Crystal  Space group  Case  Functional  Remark  Energy of formation [eV]
Au3Ag7Sn  #156  neutral V_Ag (next to 8 Ag, 2 Au and 1 Sn), 33-atom cell, μi = μi(pure element)  PBEsol  -  0.76
ScInGaN3  C2/m  neutral H interstitial, 24-atom cell, from the pure elements  r2SCAN  -  2.04
Ti3AgCu4  Pmm2  neutral Cu-on-Ag antisite, 32-atom cell, from the pure elements  N12  doubtful: it includes the strain energy of another functional's geometry  -0.26
CuI3  P-1  neutral O interstitial, 32-atom cell, Cu-rich  HSE06  doubtful: it includes the strain energy of another functional's geometry  0.55
Pt6NiZn2  Fmmm  neutral Pt vacancy (next to 2 Ni, 8 Pt and 2 Zn), 27-atom cell, from the pure elements  MACE-MPA-0 (machine-learned potential)  -  1.38
KH3Cu2P2O8F2  #12  neutral F_i, 36-atom cell, μi = μi(pure element)  LDA  doubtful: it includes the strain energy of another functional's geometry  -1.21
Mg3Au2Zn2  #65  neutral V_Au, 28-atom cell, μi = μi(pure element)  rev-vdW-DF2  doubtful: it includes the strain energy of another functional's geometry  1.39
LiSnAs  #166  neutral Sn_Li, 24-atom cell, μi = μi(pure element)  TPSS  -  2.15
Zr2CoSi  Pmc21  neutral Si vacancy, 32-atom cell, from the pure elements  r2SCAN  -  3.22
FeCoPt2  #139  neutral V_Fe, 32-atom cell, μi = μi(pure element)  PBEsol  -  2.00
Ag2AuGaF6  C2/m  neutral Cu interstitial, 30-atom cell, from the pure elements  SOGGA  doubtful: it includes the strain energy of another functional's geometry  1.31
MoPd9Ag2  #123  neutral V_Pd (site 1 of 4), 24-atom cell, μi = μi(pure element)  r2SCAN  -  1.58